Compound & Space group & Case & Theory & Distance from the Ta atom to its nearest neighbour, Sb (charge +1) [Å] & Displacement of the Ta atom from the lattice site (charge +1) [Å] & Distance from the Ta atom to its nearest neighbour, Sb (charge 0) [Å] & Displacement of the Ta atom from the lattice site (charge 0) [Å] \\
\hline
ordered Ga$_{0.5}$Al$_{0.5}$Sb & P$\bar{4}$m2 & tantalum on the gallium site (Ta$_\text{Ga}$), alloy with an ordered atomic arrangement & DD-RSH-CAM & 2.69 & 0.03 & 2.71 & 0.02 \\